Within r²SCAN+U+rVV10, triclinic Br6 Cr1 In2 Sn1 (space group P1̄, No. 2) is found to have an effective density of valence states at 300 K of 2.2e+20 per cm³, a distance to the next valence band of its spin of 0.05 eV and a distance to the valence top of the other spin of 0.32 eV.
Within r2SCAN, monoclinic Ag1 F6 Mg1 Pd1 (space group C2/c, No. 15) is found to have an effective density of valence states at 300 K of 7.5e+19 per cm³, a distance to the next valence band of its spin of 0.11 eV and a distance to the valence top of the other spin of 0.33 eV.
Within r2SCAN, triclinic O9 Ru2 Sr3 (space group P1̄, No. 2) is found to have an effective density of valence states at 300 K of 2.5e+20 per cm³, a distance to the next valence band of its spin of 0.01 eV and a distance to the valence top of the other spin of 0.15 eV.
Rb2Hg3UBr6 (space group C2/m) was studied in r²SCAN+rVV10, where its effective density of valence states at 300 K equals 7.9e+19 per cm³, its distance to the next valence band of its spin equals 0.04 eV and its distance to the valence top of the other spin equals 0.06 eV.